Task: estimate the MACE-MPA-0 (machine-learned potential) result for In4Tl4I3ClBr4 (I4mm) (remark: doubtful: the cell and its end members may not have kept one structure).
Answer: energy of mixing ΔE_mix (reference states: TlInClBr and TlInIBr, both in space group P4mm) 5.474 meV atom⁻¹